Simulation summary

## tetragonal titanium vanadium nitride (TiV2N) (No. 129)
r2SCAN meta-GGA results
density of states within about 0.4 eV of the Fermi level: 0.770 states/eV per atom